Simulation summary

Within ωB97X-D3(BJ), the transition state (TS) of MoCl5(g) + HOSiH2OSiH2OH(g) → Mo(OSiH2OSiH2OH)Cl4(g) + HCl(g) (doublet path; path: proton relay through the neighboring OH; second reactant: a molecular model of a pair of neighbouring silanols; surface modeled: silica) is found to have an absolute frequency of the imaginary mode of 118 1/cm, a sum of Hirshfeld atomic charges Σq over the fragment from reactant 1 of -0.23 e and a net spin population (α − β) on the first reactant moiety of 1.00. Within PBE0-D3(BJ), the gas-phase reaction AlH(CH3)Cl → AlCl + CH4 (remark: the same calculation in ωB97M-V missed its lab check on main-group barriers) is found to have a single-step activation enthalpy at 298 K of 319.8 kJ/mol and an activation entropy at 298 K and 1 bar (one step) of 0 J/(mol K). Within HSE06 (partly with r2SCAN force constants) + T-matrix and Boltzmann transport, a Fe interstitial defect in 4H-SiC (4H polytype, neutral, 2 unpaired electrons, 1e20 defects/cm³, averaged over directions) (remark: the same calculation in r2SCAN missed its lab check; leaves out scattering by the defect's spin or reorientation; from a small supercell, whose images affect the defect strongly) is found to have a κ_L (300 K, massless defect, IFC perturbation only) of 200 W m-1 K-1. the aqueous cleavage of the Si-F bond of Si(SiH3)3-F (a cluster model of silicon after a halogen's etch) by HO2⁻ (keeping its O-O bond) (3 further explicit waters, etchant at 1 mol/L, associative path) was studied in B3LYP-D4/C-PCM (remark: this method missed its lab check), where its ΔG at 25 °C from the lower to the upper of the two points defining the ωB97M-V barrier equals 39.0 kJ/mol. Within r2SCAN with semicore states, a Ga atom (bonded to 5 O at 1.89 to 2.03 Å) in amorphous In-Ga-Zn oxide (In:Ga:Zn = 1:2:1) (defect-free, quenched sample 2) (remark: such values missed their lab check; a learned potential made the glass) is found to have a C_Q (e²qQ/h) of ⁷¹Ga of -20.5 MHz. Within r2SCAN ΔSCF, the vacancy–Mg complex (v_O–Mg_Al) in alpha-Al2O3 (charge +1, atom: Al with 5 O at 1.78 to 1.94 Å, 2.2 Å from the defect) (remark: such values missed their lab check, which had only other elements) is found to have an Al 2p core-level shift (CLS) referenced to the ideal bulk crystal of 0.72 eV, an initial-state component of the aluminum 2p XPS chemical shift, referenced to the defect-free host of 0.74 eV and a final-state relaxation contribution to the Al 2p BE shift from the perfect-lattice value of -0.02 eV. the gas-phase dissociative electron attachment e⁻ + InHF2 → InHF⁻ + F was studied in ωB97M-V//ωB97X-D3(BJ) (remark: not checked against measurements), where its thermochemical threshold at 0 K equals 2.79 eV. An O atom (neighbours Ga at 1.84 Å (which has 4 O), In at 2.03 Å (5 O), In at 2.21 Å (6 O)) in In-Ga-O in the amorphous phase (In:Ga at. ratio 1:1) (defect-free, quenched sample 2, rearranged to a lower form, 1 eV broadening, energy scale calibrated to ZnO's measured peak) was studied in r2SCAN with a full core hole (remark: not checked against measurements; a learned potential made the glass), where its oxygen K-edge photoabsorption cross section at peak 1 of 2 equals 0.99 Mb and its O K-edge XAS peak cross-section (peak 2 of 2) equals 0.41 Mb. Within HSE06-D3(BJ)//r2SCAN+rVV10, the reaction O-HfCl3* + H2O → O-HfCl2(OH)* + HCl (co-reactant's ligand exchange; following O-H* + HfCl4 → O-HfCl3* + HCl; the grafted Hf is bonded to two O and one OH of the surface) on hydroxylated m-ZrO2(001), OH_br density = 7.5 nm⁻² (br = bridging) (1.07 nm² cell) (remark: r2SCAN+rVV10 missed its lab check on barriers; a higher saddle may lie on the way; a lower path may exist; other bonds change too; the barrier may be largely the molecule's release from another site) is found to have a barrier height referenced to the adsorbed state of 1.04 eV, an energy of the transition state above the separated reactants of -0.13 eV, a reverse barrier from an intermediate of 0.89 eV and an overall reaction barrier, maximum energy rise from any state to a subsequent state, including product desorption of 1.24 eV. Within transition-state theory on r2SCAN+rVV10, one Cl2 molecule in amorphous SiO2 (at one cell's bottleneck, in a ring of 9 Si and 9 O atoms, centred 2.46 Å from the nearest atom of the undisturbed glass, closest contact Cl to O 2.85 Å) (remark: not checked against measurements; a learned potential made the glass; uncertain by an order of magnitude or more; a real film may be far more permeable) is found to have a log₁₀[P/(mol m⁻¹ s⁻¹ Pa⁻¹)] (that cell, dilute gas, 200 °C) of -17.9, a log₁₀[P/(mol m⁻¹ s⁻¹ Pa⁻¹)] (that cell, dilute gas, 400 °C) of -17.1 and a log₁₀[P/(mol m⁻¹ s⁻¹ Pa⁻¹)] (that cell, dilute gas, 900 °C) of -16.2. Within hybrid DFT (HSE06), Ga-site Sb in free-standing GaS single layer (remark: a lower bound, as the guest's own compounds aren't counted; not checked against measurements) is found to have a formation enthalpy of the neutral defect in the Ga-rich limit, with the Sb chemical potential set by solid Sb of 2.92 eV and a formation enthalpy of the neutral defect in the S-rich limit, with the Sb chemical potential set by solid Sb of 1.38 eV. Hf substituting for Ru at the I2 intrinsic stacking fault on (0001) in Ru (space group P63/mmc) was studied in PBEsol on r2SCAN geometries (remark: not checked against measurements), where its segregation energy at the site closest to the fault plane (negative = bound) equals -0.550 eV. Within r2SCAN-D4//ωB97X-D3(BJ), the dissociation of an isolated SiH2Br molecule into SiH2 and Br⁻ upon capture of a free electron (remark: not checked against measurements) is found to have a thermochemical threshold at 0 K of 0.07 eV. Within r2SCAN+rVV10, wurtzite AlN alloyed with B at 25% of cation sites, where B-containing and B-free basal cation planes alternate (stress-free, Al36B12N48 cell, single domain) (remark: this method missed its lab check) is found to have a 33 component of the piezoelectric strain tensor d of 4.5 pm/V, a 31 component of the piezoelectric strain tensor d of -1.7 pm/V, a 15 component of the piezoelectric strain tensor d of -1.5 pm/V and a d33,f (clamped film, along c) of 3.52 pm/V. Within r2SCAN+rVV10//rev-vdW-DF2, the dissociation of Rh(CH3CH(CH2)CH3)F3* into RhF3* and CH3CH(CH2)CH3* on Al/Rh-terminated RhAl(110) (remark: this method puts whole depositions too far uphill) is found to have a ΔE of reaction with adsorbates at infinite separation of 1.24 eV. Within DFT (r2SCAN), InGaZnO4 (R3m) containing 1.4×10²¹ cm⁻³ of Nb_Zn defects (11.1% of Zn sites) (crystal with Ga and Zn in separate layers, periodic array of neutral dopants, at the undoped r2SCAN lattice, no spin-orbit coupling) (remark: not checked against measurements) is found to have an E_F − E_C (undoped host with the same number of electrons in jellium) of 1.344 eV. the aqueous conversion of [Sb(C6H6O7)(OH)] (distorted seesaw, singlet, ligand bound by 1 alcohol O and 2 carboxyl O, protonated at carboxyl O ×2) to [Sb(C6H5O7)(H2O)] (seesaw, singlet, ligand bound by 1 alcohol O and 2 carboxyl O, protonated at carboxyl O) (balanced by liquid water; ligand, in any protonation state: citrate) was studied in PBE0-D3(BJ)/SMD//B3LYP-D4 with no outer waters (remark: not checked against measurements), where its standard-state Gibbs free energy change (25 °C) equals 5.4 kJ/mol. Within ωB97M-V without VV10//ωB97X-D3(BJ), gaseous In(SiH3)3 (name: tris(silyl)indium) is found to have a permanent dipole moment of 0.04 D. the Si-H oxidation step for SiGe in aqueous PAA (peracetic acid) modeled with the Si(GeH3)2(SiH3)-H cluster (3 further explicit waters, etchant at 1 mol/L, one-step oxidation) was studied in PBE0-D3(BJ)/SMD//B3LYP-D4 (remark: this method missed its lab check), where its ΔG of the reactant complex vs. separated reactants (25 °C) equals 20.0 kJ/mol, its Gibbs energy of the transition state relative to the separated reactants (Si-O forms, H-O forms, Si-H breaks, O-O breaks and H transfer, 25 °C) equals 108.3 kJ/mol and its ΔG_PC relative to isolated reactants (T = 25 °C) equals -378.4 kJ/mol. an isolated pair of neutral Cu and Ta atoms (lowest electronic state found) was studied in scalar-relativistic r2SCAN, where its relative energy E_rel of the second-lowest vs. the lowest electronic configuration found at 1.3 Å equals 0.28 eV, its relative energy E_rel of the second-lowest vs. the lowest electronic configuration found at 1.4 Å equals 0.02 eV, its relative energy E_rel of the second-lowest vs. the lowest electronic configuration found at 1.5 Å equals 0.22 eV, its relative energy E_rel of the second-lowest vs. the lowest electronic configuration found at 1.6 Å equals 0.26 eV, its relative energy E_rel of the second-lowest vs. the lowest electronic configuration found at 1.8 Å equals 0.27 eV and its relative energy E_rel of the second-lowest vs. the lowest electronic configuration found at 2 Å equals 0.21 eV. Within r2SCAN molecular dynamics, the recoil ejection of F from the surface of H-terminated Si(100)-(2×1) (initially one H per dimer atom) with 6.8 H atoms per nm² replaced by F (kick along the outward normal to the F atom, which has 1 F-Si bond to the surface and is outermost, 1.18 nm² cell at 0 K) (remark: not checked against measurements) is found to have an estimated outward kinetic energy E_k retained by the fluorine atom after ejection by a recoil of 6.914 eV of 0.19 eV and an estimated outward kinetic energy E_k retained by the fluorine atom after ejection by a recoil of 8.307 eV of 1.87 eV. Within HSE06 on r2SCAN+rVV10 geometries, AlN (wurtzite), Ca content 25% and Si content 25% of cation sites (stress-free, one quasi-random Al24Ca12Si12N48 cell, lowest unconstrained path found for polarization reversal in 48 formula units) is found to have a computed band gap E_g (at the transition state) of 3.45 eV. the gas-phase reaction TeH(NHMe) → Te + MeNH2 was studied in PBE0-D3(BJ), where its imaginary frequency of the transition state (absolute value) equals 1500 1/cm, its interatomic distance between tellurium and hydrogen in the transition state, for the bond that breaks equals 1.743 Å, its interatomic distance between tellurium and nitrogen in the transition state, for the bond that breaks equals 2.164 Å and its forming N-H bond length in the transition state equals 1.512 Å. Within transition-state theory on PBE0-D3(BJ), the gas-phase reaction SeCl2 + NH3 → SeCl(NH2) + HCl (remark: not checked against measurements; the saddle lies below the separated products; the barrier from the reactants' complex may be much higher) is found to have a decadic logarithm of the rate per molecule (s⁻¹) at T = 200 °C with 100 Pa of the co-reactant of 2.2, a decadic logarithm of the rate per molecule (s⁻¹) at T = 300 °C with 100 Pa of the co-reactant of 2.2 and a decadic logarithm of the rate per molecule (s⁻¹) at T = 400 °C with 100 Pa of the co-reactant of 2.2. SiClN(C(CH3)(NCH(CH3)2))(CH(CH3)2)* → iPr-amd* + SiCl* on the Si-terminated NiSi2(111) surface (iPr-amd: N,N'-diisopropylacetamidinate) was studied in optB88-vdW//rev-vdW-DF2 (remark: not checked against measurements), where its ΔE of reaction with adsorbates at infinite separation equals 0.05 eV. Within HSE06 on r2SCAN geometries, an O atom (bonded to 2 Ga and 1 Zn; 3.03 Å from the defect) at an O vacancy (charge 0; the missing O was bonded to 1 In, 1 Ga and 2 Zn; nearest metals Ga at 1.4 Å, Zn at 1.4 Å, In at 2.5 Å, Zn at 2.7 Å and Zn at 3.4 Å) in amorphous In-Ga-Zn oxide (In:Ga:Zn = 1:3:2) (remark: such values missed their lab check; a learned potential made the glass) is found to have a ¹⁷O quadrupole coupling C_Q (eQV_zz/h) of 4.72 MHz. gaseous SnOF (name: fluorooxotin) was studied in ωB97M-V//ωB97X-D3(BJ), where its proportion of O 2p character in the vertically ionised molecular orbital equals 42 %, its proportion of Sn 5s character in the vertically ionised molecular orbital equals 29 %, its proportion of Sn 5p character in the vertically ionised molecular orbital equals 18 %, its proportion of F 2p character in the vertically ionised molecular orbital equals 8 % and its RMS radius of the orbital vacated by vertical ionization equals 1.8 Å. Within DFT (r2SCAN), Ni at the Σ3 [1-10] symmetric tilt grain boundary with (111) boundary plane in bcc Mo (substituting for Mo, 1.45 solute atoms per nm²) is found to have a shortest nickel-molybdenum distance of 2.40 Å, a Ni solute Bader net charge of -0.77 e and an expansion normal to the boundary relative to the clean boundary of -0.12 Å. The reaction Ga(CH3)3(g) + H* → Ga(CH3)2* + CH4(g) (exchange with a surface group; the molecule's C atom bonds to the surface group's H atom, and the rest of the molecule stays on the surface) at a surface N adatom on H-covered GaN(0001)-(2×2) surface with N adatoms (1.05 nm² cell) was studied in RPBE//r2SCAN+rVV10 (remark: not checked against measurements; a lower path may exist), where its energy of the transition state above the separated reactants equals 1.45 eV and its reverse activation barrier measured from the adsorbed final state equals 1.82 eV. A Ga atom (bonded to 4 O; 3.95 Å from the defect) at an O vacancy holding two H (charge 0; as two H on metals; the missing O was bonded to 1 Ga and 2 Zn; nearest metals Zn at 1.5 Å, Zn at 2.7 Å, Zn at 2.8 Å, Zn at 3.5 Å and Ga at 3.5 Å) in a-InGaZnO4 was studied in HSE06 on r2SCAN geometries (remark: such values missed their lab check; a learned potential made the glass; the structure isn't a minimum in HSE06; includes a lasting rearrangement of the glass), where its C_Q (e²qQ/h) of ⁷¹Ga equals -15.6 MHz. The reaction Si(OH)(OtBu)3 → Si(OtBu)3* + OH* (Si(OH)(OtBu)3 = tris(tert-butoxy)(hydroxy)silane) on clean W(110) (1.13 nm² cell) was studied in optB88-vdW//r2SCAN+rVV10 (remark: not checked against measurements), where its reaction energy to the adsorbed products, relative to the separated reactants equals -2.20 eV. The reaction [C4H12NSi]* + Hf(NMe2)4 → NMe2* + [C4H12NSi]Hf(NMe2)3* (Hf(NMe2)4 = tetrakis(dimethylamido)hafnium) at a full inhibitor layer of bis(dimethylamino)dimethylsilane (bound by SiMe2(NMe2)2 → SiC4H12N* + C2H6N*; 1.1 per nm²), less one molecule per cell, on pristine TiN(100) (1.78 nm² cell) was studied in rev-vdW-DF2//r2SCAN+rVV10 (remark: not checked against measurements; from a constrained structure, not a true saddle; its electronic state is in doubt), where its saddle-point energy relative to the isolated reactants equals 2.29 eV and its surface reaction barrier starting from the adsorbed state equals 4.84 eV.